Simulation summary

## K₂MnO₄ (Pnma)
r2SCAN+U results
compression modulus: 31 GPa

## Zr₃MnCo₂O (Fd3̄m)
DFT (r2SCAN) results
ρ_calc: 7.50 g/cm^3
decomposition energy (negative if stable): 46 meV per atom
E_coh per atom: 5.64 eV per atom
total density of states (TDOS) at E_F: 0.56 per eV per atom

## BaMnCrO₆ (P2₁/m)
r2SCAN+U results
remark: the magnetic order is undecided
largest site-resolved magnetic moment: 2.63 Bohr magnetons
μ_0M: 0.26 T
energy of the lowest non-ferromagnetic order relative to the ferromagnetic state: 0.0 meV per magnetic atom

## ThFe₂(101̄2) slab (P6₃/mmc)
DFT (r2SCAN) results
γ_surf: 1.62 J m-2